We ran r2SCAN with semicore states on an O atom (bonded to 3 Zn at 1.85 to 1.91 Å) in a-InGaZnO4 (low density, 4.75 g/cc) (quenched sample no. 7, free of defects) (remark: such values missed their lab check; a learned potential made the glass) and found that its electric quadrupole coupling constant C_Q of the O-17 nucleus is 4.16 MHz.